{"compound": "lithium niobium bismuth sulfide (Li2NbBiS6)", "space_group": "R-3", "method": "MACE-MPA-0 (machine-learned potential)", "remark": "doubtful: it relaxed to a cell whose proportions differ from the given one's by over 8%", "formation energy from the elements [eV atom⁻¹]": -0.57}